Calculated properties

At the hybrid DFT (HSE06) level, C5H14N2O7Se2V (P2_1, no. 4) shows a theoretical VBM–CBM gap of 4.03 eV.